Task: estimate the DFT-r2SCAN result for Sn impurity at the Σ9 (221)[1-10] symmetric tilt grain boundary in face-centered cubic Au (most stable site, solute coverage of 1 atom per 0.77 nm²).
Answer: minimum Sn-Au distance from the solute 2.76 Å, Bader charge of the Sn solute 0.92 e and Voronoi volume VV of solute Sn 18.7 Å3